Computed values

When rhombohedral dysprosium uranium nitride (DyUN₂) [R3̄m, #166] is calculated with r2SCAN, the volume per atom is 15 Å³/atom.